Computed values

Calculations on NbSe$_{3}$ (P2$_{1}$/m) with r2SCAN+rVV10 yield a layer exfoliation energy of 23.8 meV/Å^2, an energy cost per atom of exfoliating a layer of 55 meV atom⁻¹, a density of states D(E$_{F}$) of the free-standing layer of 0.16 per eV per atom, a single-layer work function Φ of 4.76 eV and a monolayer thickness t (top to bottom atomic plane) of 7.93 angstrom.